{"formula": "Bi6MgO8(SO4)2", "sg": "C2", "case": "Bi vacancy, site 4c at 0.16 0.58 0.99", "xc": "r2SCAN with HSE06 band edges", "transition level ε(1+/2+) measured from the VBM [eV]": 0.95, "transition level ε(1+/2+) measured down from the CBM [eV]": 3.35, "transition level ε(0/1+) measured from the VBM [eV]": 1.04, "donor ionization energy (0/1+) [eV]": 3.26, "transition level ε(3-/2-) measured from the VBM [eV]": 1.70, "transition level ε(3-/2-) measured down from the CBM [eV]": 2.60}